Computed values

When subsurface interstitial B under the Ru(10-11) surface (1.5 B atoms/nm², most stable site up to 2.15 Å deep) is calculated with rev-vdW-DF2 (remark: this method missed its lab check on pure metals; a host atom moved far off its site), the E_abs(B) vs. BH3(g) − 3/2 H2(g) (exothermic if < 0) is -0.79 eV and the energy difference ΔE with respect to B at the surface adsorption site is 1.44 eV. We ran r²SCAN+rVV10 on rescaled rev-vdW-DF2 geometries on subsurface interstitial N under the Si-terminated PtSi(011) surface (axes b < a < c, 1.3 N atoms/nm², most stable site 2.37 to 4.73 Å deep) (remark: the same calculation in rev-vdW-DF2 missed its lab check on pure metals) and found that its E_abs(N) vs. NH3(g) − 3/2 H2(g) (exothermic if < 0) is 2.55 eV. We ran r²SCAN+rVV10 on rescaled rev-vdW-DF2 geometries on F at a subsurface interstitial site of Cu(110) (most stable subsurface site at depths of 2.15 to 4.3 Å, 1.8 F per nm²) (remark: the same calculation in rev-vdW-DF2 missed its lab check on pure metals; a whole plane shifted sideways, so it may depend on the slab's size; metastable, as a structure with a displaced host atom lies lower) and found that its fluorine incorporation energy for μ_F = E(HF) − ½ E(H2) (gas-phase references, negative if exothermic) is 2.71 eV. We ran RPBE on rescaled rev-vdW-DF2 geometries on subsurface interstitial N under the Al/Ru-terminated RuAl(110) surface (1.3 N atoms/nm², most stable site up to 2.15 Å deep) (remark: the same calculation in rev-vdW-DF2 missed its lab check on pure metals) and found that its E_abs(N) vs. NH3(g) − 3/2 H2(g) (exothermic if < 0) is 1.76 eV and its energy difference ΔE with respect to N at the surface adsorption site is 1.49 eV. We ran r²SCAN+rVV10 on rescaled rev-vdW-DF2 geometries on interstitial fluorine beneath the stepped Ir(211) surface (most stable subsurface site at depths of 2.15 to 4.3 Å, 1.4 F per nm²) (remark: the same calculation in rev-vdW-DF2 missed its lab check on pure metals; metastable, as a structure with a displaced host atom lies over 1 eV lower) and found that its fluorine incorporation energy for μ_F = E(HF) − ½ E(H2) (gas-phase references, negative if exothermic) is 6.51 eV and its energy difference ΔE with respect to F at the surface adsorption site is 7.09 eV. We ran RPBE on rescaled rev-vdW-DF2 geometries on subsurface interstitial O under the TiN(100) surface (1.4 O atoms/nm², most stable site up to 2.15 Å deep) (remark: the same calculation in rev-vdW-DF2 missed its lab check on pure metals; a host atom moved far off its site) and found that its O incorporation energy referenced to gaseous H2O minus H2 (negative means exothermic) is 2.95 eV and its energy difference ΔE with respect to O at the surface adsorption site is 3.40 eV. We ran RPBE on rescaled rev-vdW-DF2 geometries on subsurface S interstitial at the Si-terminated NbSi2(10-12) surface (1.0 S atoms/nm², lowest-energy site within 2.15 Å below the surface) (remark: the same calculation in rev-vdW-DF2 missed its lab check on pure metals; a host atom moved far off its site; metastable, as a structure with a displaced host atom lies over 1 eV lower) and found that its S incorporation energy referenced to gaseous H2S minus H2 (negative means exothermic) is 3.41 eV and its energy difference ΔE with respect to S at the surface adsorption site is 5.07 eV.